compound & case & theory & remark & result \\
\hline
one added water molecule (whole or as two hydroxyls) in amorphous In-Ga-Zn oxide (In:Ga:Zn = 1:2:1) & charge 0, as two hydroxyls, with O bonded to In at 2.12 Å, In at 2.13 Å, and O bonded to Ga at 1.92 Å, Ga at 1.99 Å & r2SCAN & a learned potential made the glass & maximum harmonic wavenumber ν̃_max of the defect atoms, host held fixed 3391 cm⁻¹; mean q$_{Bader}$ of that O -1.29 e \\
single F-for-O substitution in an amorphous oxide with cation composition In:Ga:Zn = 4:2:3 & charge -1, as a fluoride ion, with two electrons trapped near it, with F bonded to Zn at 2.06 Å, In at 2.13 Å, In at 2.24 Å & r2SCAN & a learned potential made the glass; the ion has left its site, so it's more like an interstitial near a neutral vacancy; in a larger cell the conduction band may take its electrons & maximum harmonic wavenumber ν̃_max of the defect atoms, host held fixed 416 cm⁻¹; Bader charge on that F atom -0.80 e \\
F interstitial in amorphous In-Zn-O (In:Zn = 1:1) & charge -1, as a fluoride ion, with F bonded to Zn at 2.15 Å, In at 2.17 Å, Zn at 2.29 Å, Zn at 2.42 Å & r2SCAN & a learned potential made the glass & maximum harmonic wavenumber ν̃_max of the defect atoms, host held fixed 357 cm⁻¹; Bader charge on that F atom -0.80 e \\
F interstitial in amorphous In-Zn-O (In:Zn = 1:2) & charge -1, as a fluoride ion, with F bonded to Zn at 2.19 Å, In at 2.29 Å, Zn at 2.37 Å, In at 2.50 Å, In at 2.56 Å & r2SCAN & a learned potential made the glass & maximum harmonic wavenumber ν̃_max of the defect atoms, host held fixed 301 cm⁻¹; Bader charge on that F atom -0.83 e \\
F interstitial in amorphous InGaZnO$_4$ & charge -1, as a fluoride ion, with F bonded to Zn at 2.08 Å, In at 2.20 Å, Zn at 2.39 Å, Zn at 2.50 Å & r2SCAN & a learned potential made the glass & maximum harmonic wavenumber ν̃_max of the defect atoms, host held fixed 318 cm⁻¹; Bader charge on that F atom -0.81 e \\
substitutional fluorine impurity (F_O) in an amorphous oxide of In and Ga in the atomic ratio 3:1 & q = +1, fluoride, d(F–In) = 2.25 Å, 2.33 Å, 2.56 Å & r2SCAN & a learned potential made the glass & maximum harmonic wavenumber ν̃_max of the defect atoms, host held fixed 294 cm⁻¹; Bader charge on that F atom -0.82 e \\
Cl interstitial in amorphous Ga-Zn-O (Ga:Zn = 1:5) & charge -1, as a chloride ion, with Cl bonded to Zn at 2.38 Å, Zn at 2.42 Å, Zn at 2.57 Å, Zn at 2.74 Å & r2SCAN & a learned potential made the glass & maximum harmonic wavenumber ν̃_max of the defect atoms, host held fixed 251 cm⁻¹; Bader charge on that Cl atom -0.67 e \\
N on O's site in amorphous In-Zn oxide (In:Zn = 5:1) & charge -1, as a nitride ion, with N bonded to In at 2.13 Å, In at 2.13 Å, In at 2.24 Å, In at 2.31 Å & r2SCAN & a learned potential made the glass & maximum harmonic wavenumber ν̃_max of the defect atoms, host held fixed 555 cm⁻¹; Bader charge on that N atom -1.52 e \\
F interstitial in amorphous In$_2$O$_3$ & fluorine incorporated as fluoride, bridging two indium atoms at 2.12 and 2.14 Å, defect charge -1 & r2SCAN & a learned potential made the glass & maximum harmonic wavenumber ν̃_max of the defect atoms, host held fixed 437 cm⁻¹; Bader charge on that F atom -0.79 e \\
O at an interstitial site in amorphous In-Ga-Zn oxide (In:Ga:Zn = 1:3:2 at. ratio) & charge -2, as an oxide ion, with O bonded to Ga at 1.86 Å, Zn at 1.94 Å, Zn at 2.02 Å, Zn at 2.43 Å & r2SCAN & a learned potential made the glass & maximum harmonic wavenumber ν̃_max of the defect atoms, host held fixed 658 cm⁻¹; Bader charge on that O atom -1.32 e \\
Cl on O's site in amorphous In-Ga-Zn oxide (In:Ga:Zn = 1:3:6) & charge +1, as a chloride ion, with Cl bonded to Zn at 2.30 Å, Zn at 2.39 Å, Zn at 2.54 Å, Zn at 2.74 Å & r2SCAN & a learned potential made the glass & maximum harmonic wavenumber ν̃_max of the defect atoms, host held fixed 237 cm⁻¹; Bader charge on that Cl atom -0.63 e \\
substitutional nitrogen impurity (N_O) in an amorphous oxide of Ga and Zn in the atomic ratio 2:1 & charge -1, as a nitride ion, with N bonded to Ga at 1.90 Å, Ga at 1.93 Å, Ga at 1.96 Å, Ga at 1.99 Å & r2SCAN & a learned potential made the glass & maximum harmonic wavenumber ν̃_max of the defect atoms, host held fixed 664 cm⁻¹; Bader charge on that N atom -1.66 e \\
O at an interstitial site in amorphous In-Ga-Zn oxide (In:Ga:Zn = 3:1:1 at. ratio) & charge -2, as an oxide ion, with O bonded to In at 2.10 Å, In at 2.11 Å, In at 2.12 Å & r2SCAN & a learned potential made the glass & maximum harmonic wavenumber ν̃_max of the defect atoms, host held fixed 584 cm⁻¹; Bader charge on that O atom -1.28 e \\
N on O's site in amorphous In-Ga-Zn oxide (In:Ga:Zn = 3:1:2) & charge -1, as a nitride ion, with N bonded to Ga at 1.86 Å, Zn at 1.93 Å, In at 2.07 Å, In at 2.13 Å & r2SCAN & a learned potential made the glass & maximum harmonic wavenumber ν̃_max of the defect atoms, host held fixed 704 cm⁻¹; Bader charge on that N atom -1.57 e \\
O at an interstitial site in amorphous In-Ga-Zn oxide (In:Ga:Zn = 3:2:1 at. ratio) & charge -2, as an oxide ion, with O bonded to Ga at 2.01 Å, In at 2.06 Å, In at 2.11 Å, Zn at 2.25 Å & r2SCAN & a learned potential made the glass & maximum harmonic wavenumber ν̃_max of the defect atoms, host held fixed 609 cm⁻¹; Bader charge on that O atom -1.29 e \\
O interstitial in amorphous In-Ga-O (In:Ga = 1:5) & charge -2, as an oxide ion, with O bonded to Ga at 1.84 Å, Ga at 1.93 Å, Ga at 2.05 Å & r2SCAN & a learned potential made the glass & maximum harmonic wavenumber ν̃_max of the defect atoms, host held fixed 669 cm⁻¹; Bader charge on that O atom -1.32 e \\
single Cl-for-O substitution in an amorphous oxide with cation composition In:Ga:Zn = 5:1:3 & charge +1, as a chloride ion, with Cl bonded to Ga at 2.40 Å, In at 2.53 Å, In at 2.54 Å, In at 2.56 Å & r2SCAN & a learned potential made the glass & maximum harmonic wavenumber ν̃_max of the defect atoms, host held fixed 325 cm⁻¹; Bader charge on that Cl atom -0.64 e \\
interstitial F in amorphous In-Ga-Zn oxide (In:Ga:Zn = 10:1:1) & charge -1, as a fluoride ion, with F bonded to Zn at 2.10 Å, In at 2.17 Å, In at 2.35 Å & r2SCAN & a learned potential made the glass & maximum harmonic wavenumber ν̃_max of the defect atoms, host held fixed 406 cm⁻¹; Bader charge on that F atom -0.81 e \\
O interstitial in amorphous In-Ga-O (In:Ga = 1:2) & charge -2, as an oxide ion, with O bonded to Ga at 1.90 Å, Ga at 2.01 Å, In at 2.15 Å, In at 2.31 Å & r2SCAN & a learned potential made the glass & maximum harmonic wavenumber ν̃_max of the defect atoms, host held fixed 618 cm⁻¹; Bader charge on that O atom -1.33 e \\
F at an interstitial site in amorphous In-Ga-Zn oxide (In:Ga:Zn = 4:1:1 at. ratio) & fluorine incorporated as fluoride, bridging two indium atoms at 2.19 and 2.25 Å, defect charge -1 & r2SCAN & a learned potential made the glass & maximum harmonic wavenumber ν̃_max of the defect atoms, host held fixed 358 cm⁻¹; Bader charge on that F atom -0.80 e \\
single F-for-O substitution in an amorphous oxide with cation composition In:Ga:Zn = 2:1:2 & charge +1, as a fluoride ion, with F bonded to Zn at 2.09 Å, Zn at 2.24 Å, In at 2.28 Å & r2SCAN & a learned potential made the glass & maximum harmonic wavenumber ν̃_max of the defect atoms, host held fixed 299 cm⁻¹; Bader charge on that F atom -0.82 e \\
F on O's site in amorphous In-Ga-Zn oxide (In:Ga:Zn = 2:1:1) & charge +1, as a fluoride ion, with F bonded to Zn at 2.09 Å, Zn at 2.11 Å, In at 2.17 Å, In at 2.27 Å & r2SCAN & a learned potential made the glass & maximum harmonic wavenumber ν̃_max of the defect atoms, host held fixed 400 cm⁻¹; Bader charge on that F atom -0.80 e \\
F at an interstitial site in amorphous In-Ga-Zn oxide (In:Ga:Zn = 1:1:4 at. ratio) & charge -1, as a fluoride ion, with F bonded to Zn at 2.01 Å, In at 2.40 Å, Zn at 2.49 Å, In at 2.57 Å & r2SCAN & a learned potential made the glass & maximum harmonic wavenumber ν̃_max of the defect atoms, host held fixed 358 cm⁻¹; Bader charge on that F atom -0.83 e \\
F on O's site in amorphous In-Zn oxide (In:Zn = 1:5) & charge -1, as a fluoride ion, with two electrons trapped near it, with F bonded to Zn at 2.00 Å, Zn at 2.07 Å, Zn at 2.10 Å & r2SCAN & a learned potential made the glass; the ion has left its site, so it's more like an interstitial near a neutral vacancy; in a larger cell the conduction band may take its electrons & maximum harmonic wavenumber ν̃_max of the defect atoms, host held fixed 369 cm⁻¹; Bader charge on that F atom -0.80 e \\